{"formula": "Al2TeSe", "sg": "R3m", "xc": "r2SCAN+rVV10", "orientationally averaged effective hole mass (harmonic average) [m_0]": 0.419}